First-principles data

Task: estimate the r²SCAN result for S at the symmetric [1-210] tilt grain boundary with (10-12) boundary plane in hcp Ru (Γ = 1/0.69 atoms/nm²) (remark: not checked against measurements).
Answer: free surface segregation energy E_seg (bulk Ru substitutional reference, most stable site on either fracture surface, exothermic negative) -4.80 eV